compound	case	method	remark	result
4H-silicon carbide	(Al_Si–F_i) defect complex, 4H polytype, charge -1, spin 1/2, on the hexagonal site of Si, about C1 symmetry	HSE06 hybrid DFT	this charge is never the stable one	net spin on all the Al atoms 0.05 electrons; net spin on all the C atoms 0.85 electrons; net spin on all the F atoms 0.06 electrons; net spin on all the Si atoms 0.04 electrons
aluminum nitride	point defect Mn_Al, charge -1, spin 5/2, about C3v symmetry	PBEsol on HSE06 geometries	-	net spin on all the Al atoms 0.20 electrons; net spin on all the Mn atoms 4.29 electrons; net spin on all the N atoms 0.51 electrons